formula & space group & functional & CBM effective mass [mₑ] \\
\hline
Al$_{2}$SSe$_{2}$ & Cc & HSE06 hybrid DFT & 0.26 \\
Hf$_{3}$O$_{10}$Sr$_{4}$ & I4/mmm & r2SCAN meta-GGA & 0.51 \\